monoclinic gallium aluminum oxide (Ga3AlO6) in P21/m, monoclinic, carriers: electrons | HSE06 hybrid DFT | smallest HSE06-calculated vertical energy difference between the electron band and the next band near the CB edge 1.64 eV | smallest vertical energy difference, up to 5 eV, between the electron band and the next band near the conduction band edge in HSE06 1.64 eV